DFT results

| formula | symmetry | system | functional | remark | result |
|---|---|---|---|---|---|
| NiO₂ | P6₃mc, #186 | - | r2SCAN+rVV10 | - | hole effective mass (harmonic mean over directions) 3.834 m0 |
| Ag₃Rb₂CsSb₂ | R-3m, #166 | - | r2SCAN | - | hole effective mass (harmonic mean over directions) 0.655 m0; isotropic shear modulus μ (Hill approximation) 9.54 GPa; VRH Young's modulus 24.59 GPa; C11 30.85 GPa; C12 11.79 GPa; C13 13.89 GPa |
| Ag₃RbK₂O₆ | P2/m, #10 | - | r2SCAN-L | - | hole effective mass (harmonic mean over directions) 1.785 m0; mixing energy relative to RbAgO₂ and KAgO₂ in the Pmmm structure 2.456 meV atom⁻¹ |
| Sn₂CdPbSe₂S₂ | C2/m, #12 | - | r2SCAN | doubtful | hole effective mass (harmonic mean over directions) 0.207 m0 |
| Sn₂Ge₃Se₄Te | Cm, #8 | - | PBEsol | doubtful: the gap is so narrow that the bands may be inverted | hole effective mass (harmonic mean over directions) 0.488 m0 |
| Cr₄Cd₂SrBaO₁₆ | P-4m2, #115 | - | r2SCAN | doubtful | hole effective mass (harmonic mean over directions) 2.290 m0 |
| CsRbBi2S4 | C2 | - | LDA | doubtful | hole effective mass (harmonic mean over directions) 4.044 m0 |
| VPO₅ | P4/nmm, #129 | freestanding sheet, 1 ML | rVV10 | - | hole effective mass (harmonic mean over directions) 1.708 m0 |
| NaF3 | R-3m | - | TPSS | doubtful | hole effective mass (harmonic mean over directions) 5.298 m0 |
| Ag₂SrTe₂ | I4/mmm, #139 | - | r2SCAN | - | hole effective mass (harmonic mean over directions) 0.446 m0 |
| Ga₂S₅ | C2/m, #12 | - | rev-vdW-DF2 | - | hole effective mass (harmonic mean over directions) 0.925 m0; isotropic shear modulus μ (Hill approximation) 15.44 GPa; VRH Young's modulus 38.28 GPa; Γ-point frequency of the computational cell's topmost phonon branch 399.2 cm⁻¹; ν (Hill average) 0.239 |
| Cd4HgS2Te3 | Cm | - | r2SCAN | - | hole effective mass (harmonic mean over directions) 0.192 m0 |
| InAlScYN₄ | P2/m, #10 | - | r2SCAN | - | hole effective mass (harmonic mean over directions) 0.837 m0; Γ-point frequency of the computational cell's topmost phonon branch 641.2 cm⁻¹; mixing energy relative to YSc₂InN₄ and YAl₂InN₄ in the P2/m structure 15.60 meV atom⁻¹ |
| Al₂In₄P₃As₃ | R3, #146 | - | LDA | - | hole effective mass (harmonic mean over directions) 0.109 m0 |
| alpha-Zn₃BPO₇ | - | - | r2SCAN | doubtful | hole effective mass (harmonic mean over directions) 1.748 m0 |
| Al3AsP2 | Cc | - | PBEsol | - | hole effective mass (harmonic mean over directions) 0.310 m0; isotropic shear modulus μ (Hill approximation) 43.62 GPa; VRH Young's modulus 111.1 GPa; Γ-point frequency of the computational cell's topmost phonon branch 429.9 cm⁻¹; mixing energy relative to AlAs and AlP in the F-43m structure 3.229 meV atom⁻¹; ν (Hill average) 0.274 |
| BaSbSe₂F | P2₁/c, #14 | - | rVV10 | doubtful: differences from other cells or methods may come from unequal k-meshes, smearings or other settings | hole effective mass (harmonic mean over directions) 0.677 m0 |
| GaTaOCl₄ | C2, #5 | freestanding sheet, 3-layer slab | r2SCAN | - | hole effective mass (harmonic mean over directions) 0.652 m0 |
| AuAgCaSiS₄ | C2, #5 | - | PBEsol | - | hole effective mass (harmonic mean over directions) 0.366 m0; median ħω of optical transitions 5.093 eV |
| GaPt₂Ti₂Sb | I-42d, #122 | - | PBEsol | - | hole effective mass (harmonic mean over directions) 0.827 m0; isotropic shear modulus μ (Hill approximation) 58.99 GPa; VRH Young's modulus 156.8 GPa; C11 211.4 GPa; C12 125.7 GPa |
| Na₅HCl₄ | R-3m, #166 | - | PBEsol+D3 | - | hole effective mass (harmonic mean over directions) 2.507 m0 |
| BiSb₃Se₄Cl₄ | Cm, #8 | - | rVV10 | - | hole effective mass (harmonic mean over directions) 0.788 m0; isotropic shear modulus μ (Hill approximation) 11.23 GPa; VRH Young's modulus 29.05 GPa; Γ-point frequency of the computational cell's topmost phonon branch 199.9 cm⁻¹; mixing energy relative to SbSeCl and BiSeCl in the P21/m structure -1.777 meV atom⁻¹; ν (Hill average) 0.293 |
| PtTiO₄ | I4₁md, #109 | - | r2SCAN+D3(BJ) | - | hole effective mass (harmonic mean over directions) 1.434 m0 |
| CuC₄N₂H₄Cl₂ | C2/m, #12 | - | HISS | doubtful | hole effective mass (harmonic mean over directions) 1.391 m0 |
| ZnSnCdO₃ | P2₁/m, #11 | - | LDA | doubtful | hole effective mass (harmonic mean over directions) 0.930 m0 |
| PdKH | Cmcm, #63 | - | r2SCAN+SOC | doubtful | hole effective mass (harmonic mean over directions) 1.584 m0 |
| CoCl3 | C2/m | - | GLLB-SC | doubtful | hole effective mass (harmonic mean over directions) 3.334 m0 |
| Au₃AgCa₂Si₂S₈ | P2, #3 | - | PBEsol | - | hole effective mass (harmonic mean over directions) 0.454 m0; median ħω of optical transitions 5.129 eV |
| In3GaAl2P6 | C222 | - | rSCAN | - | hole effective mass (harmonic mean over directions) 0.256 m0 |
| Sb₃AsSe₆ | P2₁/m, #11 | freestanding sheet, 1 ML | rVV10 | - | hole effective mass (harmonic mean over directions) 1.374 m0 |
| SrMnTeO6 | P312 | - | r2SCAN | - | hole effective mass (harmonic mean over directions) 2.806 m0; maximum site-projected spin moment 2.636 Bohr magnetons |
| Ta2WMoO11 | R3m | - | r2SCAN+rVV10 | doubtful | hole effective mass (harmonic mean over directions) 2.228 m0 |